With PBEsol, we obtain for Cd₂SPo [I4̄2d] a bulk elastic modulus of 47 GPa.

Calculations on IrPdCoNiSi₂ [Pmm2] with r²SCAN yield a bulk elastic modulus of 238 GPa.

With MACE-MPA-0+D3(BJ) (machine-learned potential), we obtain for Mg₄HgSeTe₄ [Imm2] a bulk elastic modulus of 41 GPa.

Calculations on MnSnNi₆ [Fm3̄m] with PET-OMat-S (machine-learned potential) yield a bulk elastic modulus of 167 GPa.

With PBEsol, we obtain for Co3Ni4 [I4/mmm] a bulk elastic modulus of 237 GPa.

With PBEsol, we obtain for Zr₃TiTa₂Ge₄ [Amm2] a bulk elastic modulus of 160 GPa.

Calculations on Ti4Mo2CoNi [I4/mmm] with PBEsol yield a bulk elastic modulus of 182 GPa.

Calculations on Pt₃PdCoNiSi₆ [Pm] with PBEsol yield a bulk elastic modulus of 198 GPa.

With HSE06, we obtain for Ti₂CoAl₃ [P6₃/mmc] (remark: doubtful) a bulk elastic modulus of 121 GPa.

With PBEsol, we obtain for Ca₂La₂Pd₂CuAg [Cm] a bulk elastic modulus of 55 GPa.

With PBEsol, we obtain for Ba₂SrZn₂Ga₂ [R3̄m] a bulk elastic modulus of 18 GPa.

Calculations on Sc₂CuAgO₄ [C2/m] with SevenNet-0 (machine-learned potential) yield a bulk elastic modulus of 127 GPa.

Calculations on Sc3HfC2S2 [P3m1] with PET-OMat-S (machine-learned potential) yield a bulk elastic modulus of 134 GPa.

Calculations on La6SbBi3As2 [C2] with PET-OMAD-S (machine-learned potential) yield a bulk elastic modulus of 52 GPa.

Calculations on GaSnBi [I4mm] with PET-OMat-S (machine-learned potential) yield a bulk elastic modulus of 46 GPa.

With PBEsol, we obtain for MgAgCu2 [I4/mmm] a bulk elastic modulus of 107 GPa.

With PBEsol, we obtain for V₂CuGa [P2₁/m] a bulk elastic modulus of 163 GPa.

Calculations on Sr₂AgGe₂ [C2/m] with PBEsol yield a bulk elastic modulus of 42 GPa.

With PET-MAD-S 1.6 (machine-learned potential), we obtain for ZrTiAs₂ [P6₃mc] a bulk elastic modulus of 108 GPa.

Calculations on Cd₈Zn₂S₂Te₅Se₃ [C2] with Stillinger-Weber (force field) yield a bulk elastic modulus of 52 GPa.

Calculations on La2Cu2Al3Ga3 [C2] with MACE-MPA-0 (machine-learned potential) yield a bulk elastic modulus of 74 GPa.

Calculations on CoNi₂Cu₅ [R3m] with PBEsol yield a bulk elastic modulus of 191 GPa.

With PET-OMat-S (machine-learned potential), we obtain for Cd3ZnSe4 [I-42m] a bulk elastic modulus of 46 GPa.

Calculations on MgAl₂SeS₃ [Cm] with r²SCAN yield a bulk elastic modulus of 47 GPa.

With PBEsol, we obtain for Sc₅Al₃N₈ [P4mm] a bulk elastic modulus of 220 GPa.

With PET-OMat-S (machine-learned potential), we obtain for Zr₂Ti₃VN₈ [Cm] a bulk elastic modulus of 227 GPa.

Calculations on Nb₄B₂SnGe [P6̄m2] with PBEsol yield a bulk elastic modulus of 179 GPa.

Calculations on Fr3KBr3Cl [Amm2] with PBEsol yield a bulk elastic modulus of 13 GPa.

Calculations on Cu4Zn2Si2S6TeSe [Pm] with SevenNet-0 (machine-learned potential) yield a bulk elastic modulus of 65 GPa.

Calculations on Sc₄ZrN₅ [Immm] with PET-MAD-S 1.6 (machine-learned potential) yield a bulk elastic modulus of 206 GPa.

Calculations on Mg₄Pd₅Cu [P4/mmm] with MACE-MPA-0 (machine-learned potential) (remark: doubtful: the cell is unstable against strain in DFT) yield a bulk elastic modulus of 97 GPa.

With r²SCAN, we obtain for Mg₂PdIn [P4/mmm] a bulk elastic modulus of 76 GPa.